Computed values

Calculations on PaCu2NaCl8 (P-1) with r2SCAN+rVV10 yield an effective DOS N_v (T = 300 K) of 7.4e+20 cm⁻³ and a splitting of the top two valence bands of 0.17 eV.
Calculations on Pt2ZnSe3 (P-3m1) with r2SCAN yield a Bader partial charge averaged over Zn sites of 0.64 e, a Bader partial charge averaged over Pt sites of -0.07 e and a Bader partial charge averaged over Se sites of -0.17 e.
With r2SCAN, we obtain for RhLa2SrO6 (P21/c) an average Bader volume of La of 18.7 Å^3, an average Bader volume of Sr of 15.3 Å^3, an average Bader volume of Rh of 10.9 Å^3 and an average Bader volume of O of 13.5 Å^3.
Calculations on ScCaS2F (P4/nmm) with r2SCAN yield an average Bader volume of Ca of 12.1 Å^3, an average Bader volume of Sc of 10.5 Å^3, an average Bader volume of S of 28.8 Å^3 and an average Bader volume of F of 12.3 Å^3.
With r2SCAN, we obtain for Sn3AuBa2 (Fmmm) a Bader partial charge averaged over Ba sites of 1.31 e, a Bader partial charge averaged over Au sites of -1.02 e and a Bader partial charge averaged over Sn sites of -0.53 e.
Calculations on Co3AsO8 (C2/m) with HSE06 yield a largest sphere-integrated Co moment magnitude of 1.02 μB.
Calculations on AlAg2NaF8 (C2/m) with r2SCAN shifted to the HSE06 gap yield a threshold energy for direct absorption of 1 per micrometer of 2.97 eV, a calculated optical absorption onset relative to E_g of 0.03 eV, a threshold energy for direct absorption of 10 per micrometer of 3.04 eV, an α_dir(589 nm) of 0.00 per μm and a photovoltaic efficiency limit of a 0.5 μm film from direct optical transitions of 4.9 %.
With r2SCAN, we obtain for AlCa3P3 (Cmce) a bulk/shear modulus ratio of 1.94, a v_l of 6.38 km/s, a v_t of 3.53 km/s, a mean sound velocity v_m of 3.93 km/s, a Θ_D of 409 K and a minimum lattice contribution to the thermal conductivity of 0.91 W m-1 K-1.